Simulation summary

LaYAl2O6 [R32], +1% biaxial strain in the (0001) plane | HSE06@PBE | calculated band gap: 6.70 eV
In$_{2}$Al$_{4}$Sb$_{3}$As$_{3}$ [Cm] | HSE06@PBE | calculated band gap: 0.91 eV
LuTaO$_{4}$ [P-4m2] | DFT-HSE06 | calculated band gap: 3.80 eV
GaInO3 [R3c] | GLLB-SC | calculated band gap: 3.34 eV; vs lab value: GaInO3 (β-Ga2O3 type, C2/m): band gap = 3.3 eV (approximate)
Mg$_{2}$STe [P3m1] | DFT-PBEsol | calculated band gap: 1.31 eV
Cs$_{2}$SnI$_{6}$ double perovskite, -2% biaxial strain in the (001) plane | DFT-PBEsol | calculated band gap: 0.00 eV
GeBiSbS4, sheet, +2% biaxial strain in its plane | HSE06@PBE | calculated band gap: 1.00 eV
Hf2WTiO8 [Cmm2], -1.2% uniaxial strain along [001] | optB88-vdW | calculated band gap: 0.00 eV
marcasite-type RuTe$_{2}$, +3.6% uniaxial strain along [100], other dimensions held | HSE06@PBE | calculated band gap: 0.73 eV; vs lab value: unstrained RuTe2 (phase not stated): band gap = 0.25 eV (thermal gap)
SiTa [I-4m2] | DFT (LDA) | calculated band gap: 0.00 eV
GeSiO$_{4}$ [Cmmm], +1.5% shear strain between [001] and [010] | DFT (LDA) | calculated band gap: 3.41 eV
TaNbO$_{5}$ [P2/m], +1.5% biaxial strain in the (001) plane | DFT-PBE | calculated band gap: 2.46 eV